Calculated properties

DFT-HSE06 gives Si on Ga's site with added H near the interface of pseudomorphic Al0.25Ga0.75N on GaN(0001) (4.2 Å into the Al0.25Ga0.75N from interface 1, the Ga face, (0001), of GaN against Al0.25Ga0.75N) (remark: one site in one model; the passivant doesn't stay bonded at the defect; its depth differs with its charge; not checked against measurements) a binding energy (positive if bound) relative to interstitial H 5.0 Å into the Al0.25Ga0.75N (Fermi level at the VBM of GaN) of -0.13 eV and a binding energy (positive if bound) relative to interstitial H 5.0 Å into the Al0.25Ga0.75N (Fermi level at mid-gap of GaN) of -0.13 eV.